Calculated properties

Task: estimate the PBEsol result for Li₃NbS₂Se₂ in #35.
Answer: bulk elastic modulus 11 GPa

Task: estimate the r2SCAN result for Ti₃NbCN₃ in #38.
Answer: bulk elastic modulus 293 GPa

Task: estimate the r2SCAN result for TlSbF4 in C2.
Answer: bulk elastic modulus 19 GPa

Task: estimate the PET-MAD-S 1.6 (machine-learned potential) result for BeCu2ZrS4 in Ama2.
Answer: bulk elastic modulus 89 GPa

Q: What does r2SCAN give for CrIr2Ni9 in P4/mmm?
A: The bulk elastic modulus is 216 GPa.

Task: estimate the PET-OMAD-S (machine-learned potential) result for SiGe in I-4.
Answer: bulk elastic modulus 76 GPa

Task: estimate the PBEsol result for Fe₅Pt₄Ni in #123.
Answer: bulk elastic modulus 227 GPa

Q: What does PBEsol give for AgCu₂BiSe₄ in #121?
A: The bulk elastic modulus is 63 GPa.

Q: What does r2SCAN give for BeAg₂HfS₄ in #121?
A: The bulk elastic modulus is 69 GPa.

Q: What does PET-OMAD-S (machine-learned potential) give for Sn₃WN₆ in #36?
A: The bulk elastic modulus is 133 GPa.

Task: estimate the GFN1-xTB (tight binding) result for B₄NP₂As in #156.
Answer: bulk elastic modulus 187 GPa

Q: What does PET-MAD-S 1.6 (machine-learned potential) give for Y4H11F in Cm?
A: The bulk elastic modulus is 78 GPa.

Q: What does HSE06 give for Cu7Pb in I4/mmm (remark: doubtful: it relaxed to a cell whose proportions differ from the given one's by over 8%)?
A: The bulk elastic modulus is 104 GPa.

Q: What does SevenNet-0 (machine-learned potential) give for Ni₃Pt₂Ag in #8?
A: The bulk elastic modulus is 192 GPa.

Task: estimate the r²SCAN+D3(BJ) result for TaWZr₂S₈ in #156.
Answer: bulk elastic modulus 50 GPa

Q: What does MACE-MPA-0 (machine-learned potential) give for YPd5Te in P4/mmm?
A: The bulk elastic modulus is 115 GPa.

Q: What does SevenNet-0 (machine-learned potential) give for MgTi₃Ru₄ in #166?
A: The bulk elastic modulus is 172 GPa.

Q: What does PBEsol give for BaAu₂Si in #194?
A: The bulk elastic modulus is 67 GPa.

Q: What does PET-OMat-S (machine-learned potential) give for Zr3NbAl2C2 in P3m1?
A: The bulk elastic modulus is 129 GPa.

Task: estimate the PET-OMat-S (machine-learned potential) result for Hf3Zr2CrN6 in P2/m.
Answer: bulk elastic modulus 247 GPa

Q: What does PET-OMat-S (machine-learned potential) give for In₅P₄Sb in #160?
A: The bulk elastic modulus is 51 GPa.

Task: estimate the GFN1-xTB (tight binding) result for Ag₂CaCl₄ in #12 (in the unit cell of Ag₂CaBr₄).
Answer: bulk elastic modulus 9 GPa

Task: estimate the PET-MAD-S 1.6 (machine-learned potential) result for BaSrGe₂Se₄ in #10.
Answer: bulk elastic modulus 50 GPa

Task: estimate the PBEsol result for LuLiSn₂ in #129.
Answer: bulk elastic modulus 54 GPa